Relaxed structures from a DFT study of these cases:
- the sublimation Mo2Cl10(s) → Mo2Cl10(g); molecular crystal
- the sublimation 1/2 Mo2Cl10(s) → MoCl5(g); molecular crystal
- gaseous Mo2Cl10 in the saturated vapor over solid Mo2Cl10; molecular crystal
- gaseous MoCl5 in the saturated vapor over solid Mo2Cl10; molecular crystal
- gaseous MoCl5, the monomer of Mo2Cl10

They can include metastable forms, forms that only their symmetry keeps from distorting, and reference structures, such as a clean host or a free molecule. Many lattices were held, and may come from another functional.

The crystal (Mo2Cl10, net moment 8 μB), relaxed in rev-vdW-DF2 with the lattice free:
{"group": "P2_1/c", "cell": {"a": 9.278, "b": 11.401, "c": 11.983, "beta": 109.08}, "sites": [["Cl", "4e", 0.0132, 0.7423, 0.5791], ["Cl", "4e", 0.0145, 0.5015, 0.7455], ["Cl", "4e", 0.2071, 0.0032, 0.5562], ["Cl", "4e", 0.2078, 0.2459, 0.7231], ["Cl", "4e", 0.2085, 0.7412, 0.865], ["Cl", "4e", 0.214, 0.5062, 0.5603], ["Cl", "4e", 0.3999, 0.0083, 0.8419], ["Cl", "4e", 0.4004, 0.242, 0.5347], ["Cl", "4e", 0.404, 0.7392, 0.6835], ["Cl", "4e", 0.4049, 0.5095, 0.8424], ["Mo", "4e", 0.1841, 0.623, 0.7058], ["Mo", "4e", 0.3758, 0.1248, 0.6818]]}
